Simulation summary

At the scalar-relativistic Hartree-Fock level, an isolated system of one neutral iron atom and one neutral ruthenium atom (state: lowest found, energy reference: free atoms) (remark: not checked against measurements) shows an interaction energy (2 Å apart) of 2.363 eV.

According to HSE06 on r²SCAN geometries, an O atom (neighbours Ga at 1.84 Å (which has 4 O), Zn at 1.88 Å (3 O), In at 2.12 Å (5 O); 2.65 Å from the defect) at interstitial H (charge 0; as H on metal; nearest metals Zn at 1.6 Å, Ga at 3.5 Å, Ga at 4.1 Å, Ga at 4.2 Å and In at 4.4 Å) in amorphous InGaZnO4 of low density (4.75 g/cm³) (remark: a learned potential made the glass; this form is never the stable one in HSE06) has a net s spin on the atom (in its PAW sphere) of 0.006 electrons and a net p spin on the atom (in its PAW sphere) of 0.149 electrons.

At the r²SCAN+rVV10 level, a Si atom (bonded to 2 Cl, and to 2 Ni of the surface) of intact adsorbed SiCl2 on bare NiAl(110) (coverage 1.08 per nm²) shows a bond length Si-Cl of 2.09 Å, a bond length Si-Ni (to the surface) of 2.24 Å and a height above the adsorbate-free surface's top heavy atom of 1.7 Å.

According to r²SCAN+rVV10, a surface Hf atom (bonded to 7 O; 2.2 Å below the surface's top heavy atom; one of 3 alike) of hydroxylated m-HfO₂(1̄11) with terminal and bridging OH coverages of 2.3 and 2.3 nm⁻² has a shortest bond length Hf-O of 2.07 Å and a longest bond length Hf-O of 2.24 Å.

According to HSE06-D3(BJ)//r²SCAN+rVV10, the reaction Si-H* + HfCp(NMe2)3 → Si-Hf(C5H5)(NMe2)2* + HNMe2 (ligand exchange on a hydrogen-ended surface) on H-terminated Si(100)-(2×1) with one H per dimer atom (1.18 nm² supercell) (remark: not checked against measurements) has an activation barrier (from the adsorbed state) of 0.53 eV, a transition-state energy (relative to the separated reactants) of -0.27 eV, a reverse barrier (from the adsorbed products) of 0.55 eV and an overall barrier (largest rise from any state to a later one, desorption included) of 0.53 eV.

According to HSE06 on r²SCAN+rVV10 geometries, polar orthorhombic (Pca21) ZrO₂ with Gd on 3.12% of the cation sites and F on 1.56% of the anion sites (stress-free, one Zr₃₁GdO₆₃F SQS, homogeneous ferroelectric reversal along the tetragonal-mediated path) (remark: 4f levels left out) has a theoretical band gap (at the transition state) of 5.80 eV.

At the scalar-relativistic r²SCAN level, an isolated pair of neutral Br and Rh atoms (lowest electronic state found, spin-unrestricted) shows an expectation value of S² (1.5 Å apart) of 2.01, an expectation value of S² (1.6 Å apart) of 2.01, an expectation value of S² (1.8 Å apart) of 2.01, an expectation value of S² (2 Å apart) of 2.01 and an expectation value of S² (2.2 Å apart) of 2.01.

According to r2SCAN, Ir at an interstitial site in corundum (aluminum(III) oxide) (spin state with total moment 0 μB for defect charge +3 and 1 μB for defect charge +2, metastable form of the defect at charge +3) (remark: the same atoms are lower as another defect) has a mass-weighted displacement ΔQ between the charge states (+3/+2) of 1.84 amu^½ Å and a largest displacement of an atom between the charge states (+3/+2) of 0.22 Å.

At the r²SCAN+rVV10//rev-vdW-DF2 level, the surface reaction AlH₃Cl(ads) + MoOCl₃(ads) → MoHOCl₃(ads) + AlH₂Cl(ads) on Mo(110) (remark: this method puts whole depositions too far uphill; a bond is so stretched that an adsorbate may be little more than its pieces) shows a reaction energy (each species adsorbed separately) of 0.04 eV.

According to rev-vdW-DF2//r²SCAN+rVV10, SiMe3(NMe2) adsorbed on bare MgO(100) (molecular adsorbate, areal density 0.71 nm⁻²) (remark: not checked against measurements) has an adsorption energy (negative if bound) of -0.65 eV.

At the transition-state theory on r²SCAN+rVV10 level, a single Zn adatom on bare α-quartz SiO2(0001), closed by siloxane bridges (remark: this method missed its lab check on barriers; the prefactor is assumed, and may be tenfold off; only a scale, as the barrier is under 3 kT) shows a rate per path of hopping in the second easiest direction (25 °C) of 2.4e+12 s⁻¹, a rate per path of hopping in the second easiest direction (100 °C) of 3.7e+12 s⁻¹, a rate per path of hopping in the second easiest direction (250 °C) of 6.4e+12 s⁻¹ and a rate per path of hopping in the second easiest direction (400 °C) of 9.3e+12 s⁻¹.

According to r²SCAN+rVV10, a surface Ge atom (bonded to 3 Ge, and to C of the adsorbate; 0.4 Å below the adsorbate-free surface's top heavy atom) beside reacted InMe3 (split into C2H6In (on Ge) and CH3 (on Ge)) on bare (100)-oriented germanium surface with asymmetric dimers in a primitive (2×2) pattern (adsorbed at a surface density of 0.78 × 10¹⁴ per cm²) (remark: other products may be lower) has a shortest bond length Ge-Ge of 2.46 Å, a longest bond length Ge-Ge of 2.52 Å and a bond length Ge-C (to the adsorbate) of 1.97 Å.

According to HSE06-D3(BJ)//r²SCAN+rVV10, the reaction N-H* + HfCp(NMe2)3 → N-Hf(C5H5)(NMe2)2* + HNMe2 (HfCp(NMe2)3 = (cyclopentadienyl)tris(dimethylamido)hafnium) at a full inhibitor layer of acetylacetone (enol) (bound by Hacac + NH2* → C5H7O2* + NH3; 3.4 per nm²), less one molecule per cell, on amorphous Si3N4 with 4.3 NH2 and 4.3 NH per nm² (1.16 nm² cell) (remark: not checked against measurements; from a constrained structure, not a true saddle; its edge-sharing tetrahedra may be unusually reactive; one patch of a glass that a learned potential made; the slab has a lower form) has a transition-state energy (relative to the separated reactants) of 1.50 eV, an activation barrier (from the adsorbed state) of 2.38 eV and a shift of the transition-state energy by the inhibitor (inhibited less uninhibited surface, each at its best site) of 2.09 eV.

At the rev-vdW-DF2 level, OSiO adsorbed on Ru(10-15) shows a shortest bond from adsorbate O to surface Ru of 2.14 Å, a shortest bond from adsorbate Si to surface Ru of 2.43 Å and a longest O-Si bond length within the adsorbate of 1.66 Å.

At the r²SCAN on HSE06 geometries level, H at an interstitial site neighboring H at an interstitial site in A-type lanthanum sesquioxide (charge -1, spin 1/2, about C2 symmetry, nucleus: La with 7 O at 2.35 to 2.87 Å and 1 H at 2.66 Å, 4.78 Å from the atom with the most spin, mean of 2 alike) (remark: this charge is never the stable one; the isotropic part lacks core polarization) shows an isotropic ¹³⁹La hyperfine coupling a of 25.1 MHz and an axial ¹³⁹La hyperfine coupling b (A∥ = a + 2b) of 3.52 MHz.

According to r2SCAN, a threefold-coordinated Ga atom with one dangling bond and three N neighbours, near the interface between SiO₂ and the polar faces of Al₀.₂₅Ga₀.₇₅N (in Al₀.₂₅Ga₀.₇₅N, 0.5 Å from the metal-polar Al₀.₂₅Ga₀.₇₅N(0001)/SiO₂ interface (no. 1)) (remark: one site in one model; shallow levels aren't counted) has a stable charge with the Fermi level at the VBM of Al0.25Ga0.75N of 1 e and a stable charge with the Fermi level at the CBM of Al0.25Ga0.75N of 0.00 e.

At the HSE06 level, substitutional Al in cubic diamond (carbon) (charge-state-specific ground-state geometry) shows a transition level above the valence band top at a hydrostatic volume change of -1.5% (0/-1) of 0.908 eV, a transition level above the valence band top at a hydrostatic volume change of +1.5% (0/-1) of 0.900 eV, a transition level above the valence band top at -2% biaxial strain in the (001) plane in the most favourable orientation (0/-1) of 0.834 eV, a transition level above the valence band top at +2% biaxial strain in the (001) plane in the most favourable orientation (0/-1) of 0.689 eV, a transition level above the valence band top at -1% strain under uniaxial stress along [110] in the most favourable orientation (0/-1) of 0.898 eV and a transition level above the valence band top at +1% strain under uniaxial stress along [110] in the most favourable orientation (0/-1) of 0.868 eV.

According to PBEsol on rescaled r²SCAN geometries, a free-standing 1.07 nm thick (100) film of Cu in Fm-3m (6 atomic layers, with 7.8 H atoms/nm² adsorbed in an ordered layer on the top face, 300 K, current along [011]) (remark: not checked against measurements) has a ballistic conductance per width (Fermi level shifted by -0.2 eV) of 9.87 G₀/nm, a ballistic conductance per width (Fermi level shifted by -0.1 eV) of 9.78 G₀/nm, a ballistic conductance per width (Fermi level shifted by +0.1 eV) of 11.5 G₀/nm and a ballistic conductance per width (Fermi level shifted by +0.2 eV) of 11.3 G₀/nm.

According to HSE06 ΔSCF on r²SCAN+rVV10 geometries, a surface Zr atom (bonded to 5 O, and to Cl of the adsorbate; 0.8 Å below the adsorbate-free surface's top heavy atom) beside reacted AlCl3 (split into AlCl2 (on O and Zr) and Cl (on Zr)) on bare monoclinic-phase ZrO₂ (1̄11) substrate (adsorbed at a surface density of 0.75 × 10¹⁴ per cm²) (remark: its lab check passed, but had no case like this; its calibration, in a metal, may not carry over; other products may be lower; less sure for a transition metal in a compound) has a core-level Zr 3d5/2 binding energy (from the vacuum level of the adsorbate-free surface, calibrated to one measured line) of 186.74 eV.

At the ωB97M-V//ωB97X-D3(BJ) level, the gas-phase dissociation AlBr3(NCMe) → AlBr3 + MeCN (NCMe: acetonitrile) (remark: not checked against measurements) shows a bond dissociation energy at 0 K of 1.18 eV.

According to PBEsol, vacancy-compensated Sr-doped ZrO₂ in the antipolar Pbca structure, 3.12% Sr on cation sites, 1.56% V_O on O sites (coherent with the (001) plane of the polar phase at +3% biaxial strain, in its own most stable orientation, one SQS supercell (Zr₃₁SrO₆₃)) (remark: not checked against measurements) has an energy relative to the polar Pca21 film of -28.2 meV per formula unit.

According to HSE06 (relaxed in HSE06), chlorine substituting for oxygen in amorphous indium zinc oxide with In:Zn = 1:3 (4-fold O site, pre-defect distances 1.92/2.15 Å to Zn and 2.17/2.43 Å to In) (remark: a learned potential made the glass; not checked against measurements; one site in one model) has a reaction energy of filling the O vacancy (negative if favourable) (from ½Cl2, charge 0 when empty and +1 when filled, Fermi level at the conduction band minimum) of -1.62 eV and a reaction energy of filling the O vacancy (negative if favourable) (from ½Cl2, charge +2 when empty and +1 when filled, Fermi level at the conduction band minimum) of -1.53 eV.

According to LAK on r²SCAN geometries, an O atom (bonded to 2 In and 1 Ga at 1.90 to 2.06 Å) in amorphous indium-gallium oxide (1:1 In:Ga) (undefected host, quenched structure no. 2) (remark: such values missed their lab check; a learned potential made the glass) has a quadrupole coupling C_Q of ¹⁷O of 5.32 MHz.

At the B2GP-PLYP-D3(BJ)//ωB97X-D3(BJ) level, the gas-phase ion-pair formation e⁻ + ZrClBr2 → ZrBr2⁺ + Cl⁻ + e⁻ (remark: not checked against measurements) shows a thermochemical threshold energy at 0 K of 8.87 eV.

According to ωB97X-D3(BJ), gaseous SbCl2(OMe)⁺ (doublet, cation of: dichloro(methoxo)antimony) has a Hirshfeld charge on the Sb atom of 0.74 e, a Hirshfeld charge on each Cl atom of -0.05 e, a Hirshfeld charge on the methoxo ligand of 0.35 e, a Hirshfeld spin population on the Sb atom of 0.01, a Hirshfeld spin population on each Cl atom of 0.01 and a Hirshfeld spin population on the methoxo ligand of 0.98.

At the r²SCAN + T-matrix and Boltzmann transport level, substitutional Pd on the C site in zinc-blende carborundum (q = +2, defect density 1×10²⁰ cm⁻³, without phonon-carrier scattering) (remark: this method missed its lab check on dopants that give free carriers; the defect's scattering is probably a little low) shows a mean phonon-defect scattering rate from the force-constant change alone (2 THz) of 0.21 ns⁻¹, a mean phonon-defect scattering rate from the force-constant change alone (3 THz) of 1.6 ns⁻¹, a mean phonon-defect scattering rate from the force-constant change alone (4 THz) of 27 ns⁻¹, a mean phonon-defect scattering rate from the force-constant change alone (6 THz) of 43 ns⁻¹, a mean phonon-defect scattering rate from the force-constant change alone (8 THz) of 90 ns⁻¹ and a mean phonon-defect scattering rate from the force-constant change alone (12 THz) of 98 ns⁻¹.

According to ωB97M-V//ωB97X-D3(BJ), the gas-phase dissociative ionization e⁻ + SnCpCl3 → SnCl3 + Cp⁺ + 2 e⁻ (remark: not checked against measurements) has a thermochemical threshold energy at 0 K of 10.51 eV.

According to HSE06 (relaxed in HSE06), oxygen interstitial defect in amorphous In-Ga-Zn oxide of metal composition In:Ga:Zn = 3:1:1 (O_a–O_b peroxo species when q = 0, r(O_a–In) = 2.23, 2.26 Å, r(O_b–In) = 2.08 Å, r(O_b–Ga) = 2.14 Å) (remark: a learned potential made the glass; not checked against measurements, and a related check on crystals missed; one site in one model) has a transition level below conduction band (0/-1) of -0.24 eV, a transition level below conduction band (-1/-2) of 0.77 eV, a transition level above valence band (0/-2) of 2.22 eV, a transition level above valence band (0/-1) of 2.72 eV and a transition level above valence band (-1/-2) of 1.71 eV.

At the DD-PBE0 + transition-state theory with r²SCAN prefactors level, hydrogen interstitial defect in amorphous In-Ga-Zn oxide of metal composition In:Ga:Zn = 1:3:6 (remark: a learned potential made the glass; the activation energy is too high, to judge by measurements) shows a standard deviation over samples of the activation energy of the defect's diffusivity (charge +1, 100 to 400 °C) of 0.11 eV.

According to r²SCAN+rVV10 on r²SCAN geometries, an excess Sb atom dissolved in porous OSG (SiCOH) at two methyl groups per three Si (q = +2 e, Fermi level in mid-gap, arithmetic mean over the global-minimum sites of the cells) (remark: not checked against measurements; the glass is a bond-switching model) has a solution energy (against bulk Sb) of 5.63 eV and a solution energy (against a free Sb atom) of 2.84 eV.

At the B2GP-PLYP-D3(BJ)//ωB97X-D3(BJ) level, the reaction Al(NCO)(g) → Al(g) + NCO(g) (remark: not checked against measurements) shows a bond dissociation energy at 0 K of 5.38 eV.

According to rev-vdW-DF2//r²SCAN+rVV10, the reaction O-H* + Ti(OiPr)4 → O-Ti(OiPr)3* + iPrOH (first ligand exchange) on amorphous Ta₂O₅ with an areal OH density of 4.7 groups/nm² (1.27 nm² supercell) (remark: r2SCAN+rVV10 missed its lab check on barriers; one patch of a glass that a learned potential made) has an activation barrier (from the adsorbed state) of 0.63 eV, a transition-state energy (relative to the separated reactants) of -1.32 eV, a reverse barrier (from the adsorbed products) of 0.40 eV and an overall barrier (largest rise from any state to a later one, desorption included) of 1.05 eV.